| compound | space group | system | method | result |
|---|---|---|---|---|
| Ta5SbAs3 | Cm | +1% biaxial strain in the (001) plane | DFT (PBEsol) | longest As bond length in the first coordination shell 2.893 Å; strain along the (001) plane normal -0.682 % |
| In4N3As | Amm2 | +2% biaxial strain in the (010) plane | DFT (PBE) | longest As bond length in the first coordination shell 2.546 Å; strain along the (010) plane normal -1.521 % |
| Al4AsPSb2 | Pm | at 4.5 GPa | DFT (PBE) | longest As bond length in the first coordination shell 2.457 Å; change in cell volume -6.329 % |
| arsenopyrite iron arsenic sulfide | - | -3% biaxial strain in the (100) plane | DFT-LDA | longest As bond length in the first coordination shell 2.364 Å; strain along the (100) plane normal 1.184 % |
| InGaAsSb | Pm | -1.5% biaxial strain in the (010) plane | DFT (PBEsol) | longest As bond length in the first coordination shell 2.638 Å; strain along the (010) plane normal 1.159 % |
| GaAl2BAs4 | Cm | +2.4% uniaxial strain along [100] | DFT (r2SCAN) | longest As bond length in the first coordination shell 2.514 Å; average lateral strain -0.551 % |
| GaAlNAs | Pmm2 | +1.5% uniaxial strain along [100] | DFT (r2SCAN) | longest As bond length in the first coordination shell 2.378 Å; average lateral strain -0.474 % |
| InAl3P2As2 | Pmm2 | +0.8% uniaxial strain along [100] | DFT (r2SCAN) | longest As bond length in the first coordination shell 2.599 Å; average lateral strain -0.204 % |
| ZnSnPAs | I212121 | +1% biaxial strain in the (001) plane | DFT (PBE) | longest As bond length in the first coordination shell 2.643 Å; strain along the (001) plane normal -0.946 % |
| arsenic sulfoiodide | Pnma | -1% biaxial strain in the (001) plane | r2SCAN+D3(BJ) | longest As bond length in the first coordination shell 2.543 Å; strain along the (001) plane normal 0.736 % |
| Ta2AsP | Imm2 | +3% uniaxial strain along [010] | DFT (PBE) | longest As bond length in the first coordination shell 2.638 Å; average lateral strain -1.038 % |
| Nb2AsP | Pc | +1.5% biaxial strain in the (001) plane | DFT (PBEsol) | longest As bond length in the first coordination shell 2.654 Å; strain along the (001) plane normal -1.527 % |
| MnVAs2Br2 | Pm | at 1.5 GPa | DFT (PBEsol) | longest As bond length in the first coordination shell 2.415 Å; change in cell volume -3.391 % |
| Au2AsPO8 | C2 | +0.5% biaxial strain in the (001) plane | DFT (PBE) | longest As bond length in the first coordination shell 1.737 Å; strain along the (001) plane normal -0.427 % |
| In3NPAs | Imm2 | - | DFT (PBEsol) | longest As bond length in the first coordination shell 2.583 Å |
| MgVAsO6 | Cm | at 3 GPa | DFT (r2SCAN) | longest As bond length in the first coordination shell 1.903 Å; change in cell volume -12.73 % |
| AlBAs2 | I212121 | -1% uniaxial strain along [001] | DFT (r2SCAN) | longest As bond length in the first coordination shell 2.141 Å; average lateral strain 0.276 % |
| InAlAsSb | Pmm2 | +1.5% biaxial strain in the (100) plane | DFT (PBE) | longest As bond length in the first coordination shell 2.708 Å; strain along the (100) plane normal -0.916 % |
| Cu4BiAs3S4 | Pm | +1.6% biaxial strain in the (001) plane | DFT (PBEsol) | longest As bond length in the first coordination shell 2.568 Å; strain along the (001) plane normal -1.464 % |
| In3Al2As5 | Cm | +1.5% biaxial strain in the (100) plane | DFT (PBE) | longest As bond length in the first coordination shell 2.714 Å; strain along the (100) plane normal -0.982 % |
| MnP-type ruthenium arsenide | - | -1% uniaxial strain along [001] | DFT (r2SCAN) | longest As bond length in the first coordination shell 2.565 Å; average lateral strain 0.422 % |
| BaGa2As2 | P21/c | at 4.5 GPa | DFT (PBEsol) | longest As bond length in the first coordination shell 2.549 Å; change in cell volume -8.818 % |
| GaAl2As2P | Cm | +2.4% uniaxial strain along [100] | DFT (PBE) | longest As bond length in the first coordination shell 2.522 Å; average lateral strain -0.461 % |
| As2Se3 | C2/m | +1% uniaxial strain along [001] | PBE+D3(BJ) | longest As bond length in the first coordination shell 2.782 Å; average lateral strain -0.224 % |